## ClZr [R-3m]
DFT (PBE) results
crystallographic density D<sub>x</sub>: 4.09 g cm⁻³
energy relative to competing phases: -43 meV/atom
cohesive energy of the solid: 5.14 eV/atom
density of states at the Fermi energy: 0.26 per eV per atom

## BBa<sub>2</sub>O<sub>6</sub>Ru [P6<sub>3</sub>mc]
r2SCAN meta-GGA results
crystallographic density D<sub>x</sub>: 5.86 g cm⁻³
energy relative to competing phases: 56 meV/atom
cohesive energy of the solid: 5.72 eV/atom

## ReB2-type B<sub>2</sub>W [P6<sub>3</sub>/mmc]
DFT (PBE) results
crystallographic density D<sub>x</sub>: 11.83 g cm⁻³
cohesive energy of the solid: 7.33 eV/atom
density of states at the Fermi energy: 0.11 per eV per atom
measured: B2W (hexagonal): density 12.75 g/cm³

## Ruddlesden-Popper Ba<sub>2</sub>O<sub>4</sub>Zr [I4/mmm]
r2SCAN meta-GGA results
crystallographic density D<sub>x</sub>: 6.02 g cm⁻³
energy relative to competing phases: -9 meV/atom
cohesive energy of the solid: 6.40 eV/atom

## FeO<sub>5</sub>Sr<sub>4</sub> [Pmn2<sub>1</sub>]
r2SCAN+U results
crystallographic density D<sub>x</sub>: 5.02 g cm⁻³
energy relative to competing phases: 40 meV/atom

## MnPO3F [P-3m1]
r2SCAN+rVV10 results
crystallographic density D<sub>x</sub>: 3.49 g cm⁻³
cohesive energy of the solid: 5.21 eV/atom

## ZrTiTaB6 [P-6m2]
r2SCAN meta-GGA results
crystallographic density D<sub>x</sub>: 7.63 g cm⁻³
energy relative to competing phases: 18 meV/atom
cohesive energy of the solid: 7.12 eV/atom
density of states at the Fermi energy: 0.21 per eV per atom

## O<sub>5</sub>Te<sub>2</sub> [P-1]
r2SCAN+D4 results
crystallographic density D<sub>x</sub>: 5.92 g cm⁻³
measured: O5Te2 (P21): density 5.69 g/cm³

## AsMgNa [P4/nmm]
DFT (PBE) results
crystallographic density D<sub>x</sub>: 2.89 g cm⁻³
cohesive energy of the solid: 2.49 eV/atom

## MgS2O7 [C2]
DFT (PBE) results
crystallographic density D<sub>x</sub>: 2.64 g cm⁻³
cohesive energy of the solid: 4.55 eV/atom

## cubic O<sub>3</sub>SrTi
r2SCAN meta-GGA results
crystallographic density D<sub>x</sub>: 5.11 g cm⁻³
cohesive energy of the solid: 6.45 eV/atom
measured: density 5.18 g/cm³ (cubic perovskite, 298 K)

## AgO<sub>5</sub>PTc [C2/c]
r2SCAN meta-GGA results
crystallographic density D<sub>x</sub>: 5.49 g cm⁻³
energy relative to competing phases: 18 meV/atom
cohesive energy of the solid: 5.04 eV/atom

## Au<sub>3</sub>PdZn<sub>2</sub>Zr<sub>2</sub> [P-4m2]
DFT (PBE) results
crystallographic density D<sub>x</sub>: 11.77 g cm⁻³
cohesive energy of the solid: 3.95 eV/atom
density of states at the Fermi energy: 0.64 per eV per atom

## Ta2O3Cl4 [C2/m]
r2SCAN+rVV10 results
crystallographic density D<sub>x</sub>: 4.86 g cm⁻³
energy relative to competing phases: 23 meV/atom
cohesive energy of the solid: 5.72 eV/atom

## LaAuO2F2 [C2/c]
r2SCAN meta-GGA results
crystallographic density D<sub>x</sub>: 7.44 g cm⁻³
energy relative to competing phases: 311 meV/atom
cohesive energy of the solid: 4.78 eV/atom

## CsCoMnS3 [C2221]
r2SCAN+rVV10 results
crystallographic density D<sub>x</sub>: 3.83 g cm⁻³
energy relative to competing phases: 57 meV/atom
cohesive energy of the solid: 4.04 eV/atom